Calculated properties

Q: What does HSE06 give for Ca3PbSe4 (#166)?
A: The calculated band gap is 2.51 eV.

Q: What does r2SCAN+rVV10 give for interstitial Co in ordered ZnTe0.5Se0.5 (#115)?
A: The relaxation volume of one Co interstitial is 9.0 Å^3 and the total magnetic moment of the cell with one extra Co atom relative to the pristine cell is 2.04 μB.

Q: What does r2SCAN+rVV10 give for BaNi (#166) (remark: the magnetic order is undecided)?
A: The magnetization M is 0.00 Bohr magnetons per atom.

Task: estimate the r2SCAN result for V3Mo2B6 (#65).
Answer: calculated band gap 0.00 eV

Q: What does r2SCAN+rVV10 give for Li2CdSb (#225)?
A: The bulk modulus K is 41 GPa.

Q: What does r2SCAN give for LaScPt2Ge2 (P-3m1)?
A: The atomic volume is 19.9 Å3/atom.

Task: estimate the r2SCAN result for NaCaIrH6 (#216).
Answer: crystallographic density D_x 4.70 g cm⁻³, decomposition energy ΔE_d (compound minus competing phases) -59 meV/atom and cohesive energy of the solid 3.35 eV per atom

Q: What does r2SCAN give for the (0001) surface of Fe3Zn4 (#176)?
A: The r²SCAN ΔE_ads(F) is -1.043 eV.

Q: What does HSE06 give for ZnIn2SnSb4 (#121)?
A: The calculated band gap is 0.35 eV.

Q: What does r2SCAN+rVV10 give for La6Rh3Te (#11)?
A: The bulk modulus K is 52 GPa.

Q: What does r2SCAN give for ordered Cd0.25Zn0.75S (#215)?
A: The crystallographic density D_x is 4.34 g cm⁻³, the decomposition energy ΔE_d (compound minus competing phases) is 18 meV/atom and the cohesive energy of the solid is 3.07 eV per atom.

Q: What does r2SCAN give for the (0 1 1) surface of Sc5As2Se (#62) (remark: on (011), with the saddle 0.26 eV below the gas)?
A: The r2SCAN activation energy for H2 dissociation from the gas phase is 0 eV.

Q: What does HSEsol give for Pb3SnTe4 (#221)?
A: The E_form is -0.40 eV per atom.

Task: estimate the r2SCAN+rVV10 result for interstitial B in Pr3Th5As8 (R-3m) (remark: 4f moments left out).
Answer: relaxation volume of one B interstitial 5.1 Å^3 and total magnetic moment of the cell with one extra B atom relative to the pristine cell 0.00 μB

Q: What does r2SCAN give for RhSn2 (#225)?
A: The magnetization M is 0.00 Bohr magnetons per atom.

Q: What does r2SCAN give for FeNi5Al2 (#65)?
A: The E_form is -0.39 eV per atom.